{"formula": "wurtzite AlN", "sg": "P63mc", "case": "Y on Al's site, neutral", "xc": "DFT (PBEsol)", "distance from Y to N (the 3 nearest N) [Å]": 2.14, "stretching force constant between Y and N (the 3 nearest N) [eV/Å²]": 12.1, "distance from Y to N (the 4th nearest N) [Å]": 2.19, "stretching force constant between Y and N (the 4th nearest N) [eV/Å²]": 9.0}